Simulation summary

Formula & Space group & System & Functional & Result \\
\hline
YGeTaO6 & P-31m & - & HSE06+BSE & 589 nm refractive index with excitonic contributions included 2.155 \\
Cs2Mg2Zn6As3P3 & Fmm2 & Fmm2 order with 47% unlike pairs & HSE06 hybrid DFT & ΔE$_{f}$ -0.49 eV/atom \\
SnTaTi$_{2}$ & #131 & (001) biaxial strain, ε = -2% & HSE06 hybrid DFT & near-Fermi-level density of states (DOS, window half-width ≈ 0.2 eV) 1.306 states/eV per atom; E$_{strain}$ 12.08 meV per atom; direction-averaged in-plane stress σ$_{ip}$ (positive for tension) -5.389 GPa \\
Mo$_{2}$TiHfO$_{10}$ & #2 & under uniaxial strain of +2.4% in the [001] direction & HSE06 hybrid DFT & calculated direct gap E$_{g}$,dir 3.738 eV; E$_{strain}$ 6.396 meV per atom; stress along the uniaxial loading direction (positive for tension) 5.394 GPa \\
Si$_{6}$H$_{14}$O$_{5}$ & #5 & at 3 GPa & rVV10 & average electron effective mass 1.03 m₀ \\
Ga$_{5}$In$_{3}$P$_{7}$Sb & #6 & - & HSE06 hybrid DFT & calculated band-gap energy 0.33 eV \\
GaNiAgSc & #187 & - & r2SCAN meta-GGA & mean atomic volume 16.4 Å3/atom \\
AgAuNiSn & P3m1 & at 2.5 GPa & DFT (PBEsol) & mean atomic volume 16.6 Å3/atom \\